DFT results

Within r2SCAN+rVV10, C2 Hf1 O5 (C2/c, #15) is found to have a volume of 17.1 Å³/atom. Within r²SCAN, Ag2 Tc1 Zn1 (P4/nmm, #129) is found to have an energy of formation of 0.10 eV/atom. Within r²SCAN, WC-type ReC is found to have an energy of formation of 0.19 eV/atom. Within r2SCAN+rVV10, P1 Se3 Y1 (P-1, #2) is found to have a volume of 24.9 Å³/atom.